| Compound | Space group | Case | Functional | Remark | Result |
|---|---|---|---|---|---|
| alpha-quartz SiO2 | - | Te substitutional on O, μ_tot(q = +3) = 1 μB, μ_tot(q = +2) = 2 μB | DFT (r2SCAN) | it has rearranged away from the named sites; a lower electronic state was found; an unsure charge correction; one charge would lose its carrier to a band; from an extrapolated curve; such values missed their lab check | lattice relaxation energy in charge state +3, starting from the relaxed structure of charge state +2 1.51 eV; Huang–Rhys factor S for relaxation in charge state +3 from the geometry of charge state +2 58 |
| rhombohedral BaTiO3 | - | K interstitial defect | DFT (r2SCAN) | - | nearest-neighbour K–O distance, charge state +1 2.19 angstrom |
| W | Im-3m | in tension along [211], other stresses relaxed | DFT (r2SCAN) | - | elastic strain energy per atom under a tensile strain of 15% 289.0 meV/atom; elastic strain energy per atom under a tensile strain of 16.2% 325.0 meV/atom; elastic strain energy per atom under a tensile strain of 17.5% 361.4 meV/atom; elastic strain energy per atom under a tensile strain of 18.8% 396.7 meV/atom; elastic strain energy per atom under a tensile strain of 20% 429.2 meV/atom |
| a-Al2O3 with a surface OH coverage of 7.2 per nm² | - | reaction [C4H12NSi]* + Mo(MeCp)(CO)2(NO) → [C4H12NSi]Mo(MeCp)(CO)(NO)* + CO (Mo(MeCp)(CO)2(NO) = dicarbonyl(methylcyclopentadienyl)(nitrosyl)molybdenum) at a full inhibitor layer of bis(dimethylamino)dimethylsilane (bound by SiMe2(NMe2)2 + H* → SiC4H12N* + C2H7N; 1.8 per nm²), 1.11 nm² periodic slab, gas held at 10 Pa | transition-state theory on rev-vdW-DF2//r2SCAN+rVV10 | not checked against measurements; an unconfirmed saddle; one patch of a glass that a learned potential made; the slab has a lower form; with estimated vibrations | activation energy for reaction out of the adsorbed state from the Arrhenius equation at 250 °C 1.94 eV; log10 of the forward rate constant from the adsorbed state (s⁻¹) at 250 °C -7.4; lg(k_rev/s⁻¹), T = 250 °C 6.1; log10 of the reaction probability per surface collision at 250 °C -21.2 |
| gas-phase dissociative electron attachment e⁻ + Si(nPr)F2 → Si(nPr)F + F⁻ | - | - | CCSD(T)//ωB97X-D3(BJ) | not checked against measurements | thermochemical threshold Eth(0 K) 1.83 eV |
| the aqueous cleavage of the Ge-Si bond of Ge(SiH3)F2-SiH3 (a cluster model of SiGe) by F⁻ | - | 3 further explicit waters, etchant at 1 mol/L, an alternative to the lowest path found, associative path | r2SCAN-D4/SMD//B3LYP-D4 | this method missed its lab check; rough, as a constrained structure stands in for a saddle; ωB97M-V's barriers for Ge and SiGe are far above those from measured etch rates | Gibbs free energy barrier at 25 °C (largest rise from the reactants or any preceding minimum) 133.5 kJ mol⁻¹ |
| substrate-free Hf0.5Zr0.5O2 film with a thickness of 6 cation layers, cut parallel to the (001) plane of the polar Pca21 crystal | - | polar axis ∥ c, alternating Hf/Zr planes, 1 HF added per face per 26 Å², +/− faces from as-cut P | r2SCAN on r2SCAN+rVV10 geometries | not checked against measurements | energy of the parent bulk crystal relative to the bulk monoclinic (P21/c) phase 55.3 meV per cation |
| NF3 on the bare molybdenum (110) surface | - | coverage 0.89 × 10¹⁴ cm⁻², molecular state | r2SCAN+rVV10 | at best metastable, as a reacted form is lower in r2SCAN+rVV10 | shortest N_ads–Mo_surf bond distance 2.29 angstrom; largest-magnitude change in F-N bond length on adsorption (signed) 0.026 angstrom |
| EtOH adsorbed on Si(100)-(2×1), with one NH2 and one H on each dimer, and every NH2 on the same side of the row | - | coverage 0.85 × 10¹⁴ cm⁻², molecular state | rev-vdW-DF2//r2SCAN+rVV10 | not checked against measurements | ΔE_ads (negative means binding) -0.62 eV |
| the sublimation 1/2 Ga2(C7H17N2)2Cl2H2(s) → GaC7ClH18N2(g) (C7H17N2 has SMILES CN(C)CC(C)(C)C[NH-]) | - | molecular crystal, space group P21/c, 2 formula units per primitive cell | PBE0-D4//rev-vdW-DF2 | the same calculation in rev-vdW-DF2 missed its lab check on differences between like compounds | vibrationless sublimation energy Δ_subE at 0 K 124.7 kJ mol⁻¹; approximate solid-to-gas enthalpy change at 298 K (static energy change − 2RT) 119.8 kJ mol⁻¹ |
| Ru(Me-amd)2 adsorbed on Ru(0001) | - | Me-amd: N,N'-dimethylacetamidinate | rev-vdW-DF2 | - | shortest bond between an Ru atom of the adsorbate and an Ru atom of the surface 2.51 angstrom; smallest bond length between N of the adsorbate and Ru of the surface 2.10 angstrom; smallest bond length between C of the adsorbate and Ru of the surface 2.21 angstrom; length of the longest Ru-N bond within the adsorbed species 2.14 angstrom; length of the longest C-N bond within the adsorbed species 1.49 angstrom; C–C bond length in the adsorbate 1.51 angstrom |
| missing O atom at the (010) 180° domain wall of ferroelectric orthorhombic HfO2 (space group Pca2₁) | - | with the tetragonal pattern kept and the polar layers in register, at -1% biaxial strain across the polar axis, charge +2, defect at (0.25, 0.75, 0.25) of the non-polar parent's cell, 3-fold O site, one defect per 53 Å² of wall | PBEsol on r2SCAN+rVV10 geometries | not checked against measurements; the wall slides freely from some places; the wall is held partway through a step, so it depends on the defects' spacing; uncorrected for its images' field, which can attract the wall | defect–domain-wall binding energy (positive = attractive) 0.591 eV |
| H abstraction from adsorbed cyclo[C(CH2CH3)CH2CH2CH2CH2] giving adsorbed cyclo[C(CH2CH3)CH2CH2CH2CH] and adsorbed H on Ni-terminated δ-Ni2Si(100) (b < a < c setting) | - | - | r2SCAN+rVV10//rev-vdW-DF2 | the same calculation in rev-vdW-DF2 missed its lab check | intrinsic activation energy of the surface step, from the adsorbed reactant 0.01 eV |
| cubic cerium oxide CeO2 | Fm-3m | fluorite structure, uniaxial tension along [110], all other stress components relaxed | HSE06 on r2SCAN geometries | the same calculation in r2SCAN missed its lab check; in r2SCAN an instability sets in before the peak | ideal tensile strength (ITS) estimate at the critical strain from r2SCAN 18.2 GPa |
| gaseous SiPhCl2 | - | name: dichloro(phenyl)silicon | binary-encounter-Bethe (BEB) theory on Hartree-Fock orbitals with an ωB97M-V threshold | not checked against measurements | total electron ionization cross section at 8 eV 0.0228 Å²; total electron ionization cross section at 10 eV 0.315 Å²; total electron ionization cross section at 12 eV 1.10 Å²; total electron ionization cross section at 15 eV 3.08 Å²; total electron ionization cross section at 20 eV 7.64 Å²; total electron ionization cross section at 30 eV 14.3 Å² |
| S substituting for Ti at the (131) twin boundary in C54 TiSi2 | - | substituting on the most compressed Ti site, one solute atom per 0.73 nm², with a the shortest axis and c the longest | DFT (r2SCAN) | not checked against measurements; the solute relaxes over 1 Å off that site | energy of the segregated solute minus that of the solute on a substitutional site in bulk TiSi2 0.01 eV |